hydrogen-terminated silicon (100)-(2×1) with one hydrogen atom at each end of every dimer, band of the symmetric B-Cl stretch of Cl bonded to B (mixed with the motion of the slab's own bonds; Si-B stretch of B bonded to two Cl and Si; one mode per cell) at the reacting site after the step Si-H* + BCl3 → Si-BCl2* + HCl, 1.2 nm² supercell | r²SCAN+rVV10 (remark: the product may have lower forms; less sure, as it couples to atoms that were held) | harmonic wavenumber: 443 cm-1
zincblende Si0.5Ge0.5, interstitial B atom, an ordered alloy, charge +1, C3v symmetry, local vibrational mode: the 2nd highest of 3 found about its light atoms, mostly of atoms other than the defect's B, in a phonon gap | HSE06 at r²SCAN's lattice (remark: its lab check passed, but had no case like this; the structure may be metastable in r2SCAN; further local modes may be missing) | harmonic wavenumber (64-site cell, one k-point): 282 cm-1